Simulation summary

1. gas-phase dissociation FeCpCl(CO)2 → FeCl(CO)2 + Cp: r²SCAN-D4//ωB97X-D3(BJ) (remark: not checked against measurements; a ground state's spin is unsure) bond dissociation energy at 0 K 3.07 eV
2. gas-phase dissociation BCl3(NHMe2) → BCl3 + HNMe2: r²SCAN-D4//ωB97X-D3(BJ) (remark: not checked against measurements) bond dissociation energy at 0 K 1.30 eV
3. gas-phase dissociation SiH3(SMe) → SiH2(SMe) + H: B2GP-PLYP-D3(BJ)//ωB97X-D3(BJ) (remark: not checked against measurements) bond dissociation energy at 0 K 3.71 eV
4. the gas-phase dissociation CF3SO3H → CF3SO3 + H, parent molecule: trifluoromethanesulfonic acid: PBE0-D3(BJ)//ωB97X-D3(BJ) (remark: not checked against measurements) bond dissociation energy at 0 K 4.45 eV
5. gas-phase dissociation Cu(OtBu) → Cu + OtBu: ωB97M-V//ωB97X-D3(BJ) (remark: not checked against measurements) bond dissociation energy at 0 K 2.65 eV
6. NbCl5 + NH3 dissociation channel of the isolated NbCl5(NH3) molecule: PBE0-D3(BJ)//ωB97X-D3(BJ) (remark: not checked against measurements) bond dissociation energy at 0 K 1.07 eV
7. LuF + F channel of gas-phase LuF2 dissociation: PBE0-D3(BJ)//ωB97X-D3(BJ) (remark: not checked against measurements) bond dissociation energy at 0 K 5.80 eV
8. RuBr2 + Cl channel of gas-phase RuClBr2 dissociation: PBE0-D3(BJ)//ωB97X-D3(BJ) (remark: not checked against measurements) bond dissociation energy at 0 K 2.55 eV
9. TaCl4 + NC4H8 dissociation channel of the isolated TaCl4(NC4H8) molecule, ligand: pyrrolidino: B2GP-PLYP-D3(BJ)//ωB97X-D3(BJ) (remark: not checked against measurements) bond dissociation energy at 0 K 3.61 eV
10. the gas-phase dissociation ZrCl(OMe)3 → Zr(OMe)3 + Cl: ωB97M-V//ωB97X-D3(BJ) (remark: not checked against measurements) bond dissociation energy at 0 K 5.20 eV
11. the gas-phase dissociation GaH2(OEt) → GaH(OEt) + H: B2GP-PLYP-D3(BJ)//ωB97X-D3(BJ) (remark: not checked against measurements) bond dissociation energy at 0 K 3.30 eV
12. gas-phase dissociation Si(OMe)3(StBu) → Si(OMe)2(StBu) + OCH3: B2GP-PLYP-D3(BJ)//ωB97X-D3(BJ) (remark: not checked against measurements) bond dissociation energy at 0 K 5.16 eV
13. the gas-phase dissociation SbHF → SbH + F: r²SCAN-D4//ωB97X-D3(BJ) (remark: not checked against measurements) bond dissociation energy at 0 K 4.21 eV
14. gas-phase dissociation Ti(NEtMe)2 → Ti(NEtMe) + NEtMe: PBE0-D3(BJ)//ωB97X-D3(BJ) (remark: not checked against measurements; a ground state's spin is unsure) bond dissociation energy at 0 K 3.45 eV
15. gas-phase dissociation NiH(dmap) → Ni(dmap) + H, dmap: 1-dimethylamino-2-propoxo: r²SCAN-D4//ωB97X-D3(BJ) (remark: not checked against measurements) bond dissociation energy at 0 K 3.01 eV
16. homolytic cleavage of the Ru–F bond in gaseous RuF: B2GP-PLYP-D3(BJ)//ωB97X-D3(BJ) (remark: not checked against measurements; includes a large, rough spin-orbit shift; an atom's spin-orbit lowering may be too small) bond dissociation energy at 0 K 4.26 eV
17. GaHCl + Cl channel of gas-phase GaHCl2 dissociation: ωB97M-V//ωB97X-D3(BJ) (remark: not checked against measurements) bond dissociation energy at 0 K 4.33 eV
18. gas-phase dissociation InMe3(NH3) → InMe2(NH3) + CH3: CCSD(T)//ωB97X-D3(BJ) (remark: not checked against measurements) bond dissociation energy at 0 K 2.84 eV
19. homolytic cleavage of the Pd–Br bond in gaseous PdBr: B2GP-PLYP-D3(BJ)//ωB97X-D3(BJ) (remark: not checked against measurements; includes a large, rough spin-orbit shift) bond dissociation energy at 0 K 2.33 eV
20. gas-phase dissociation Ir(OMe)3 → Ir(OMe)2 + OCH3: PBE0-D3(BJ)//ωB97X-D3(BJ) (remark: not checked against measurements; a ground state's spin is unsure) bond dissociation energy at 0 K 2.69 eV
21. gas-phase dissociation GeH3(OtBu) → GeH2(OtBu) + H: r²SCAN-D4//ωB97X-D3(BJ) (remark: not checked against measurements) bond dissociation energy at 0 K 3.34 eV
22. the gas-phase dissociation C2F3Cl → CF2CCl + F, parent molecule: chlorotrifluoroethylene: B2GP-PLYP-D3(BJ)//ωB97X-D3(BJ) (remark: not checked against measurements) bond dissociation energy at 0 K 4.98 eV
23. the gas-phase dissociation GaMe2(OPh) → GaMe(OPh) + CH3: ωB97M-V//ωB97X-D3(BJ) (remark: not checked against measurements) bond dissociation energy at 0 K 3.24 eV
24. the gas-phase dissociation SiCl(NMe2)2 → SiCl(NMe2) + NMe2: r²SCAN-D4//ωB97X-D3(BJ) (remark: not checked against measurements) bond dissociation energy at 0 K 1.97 eV